Formula	System	Method	Remark	Interatomic distance d_C–O from the defect C, averaged over 2 adjacent O atoms [angstrom]
m-ZrO<sub>2</sub>	Hf<sub>Zr</sub>-C<sub>O</sub> complex, net charge +4, oxygen site of coordination number 3, defect symmetry C1	HSE06 at r²SCAN's lattice	the structure may be metastable in r2SCAN	1.303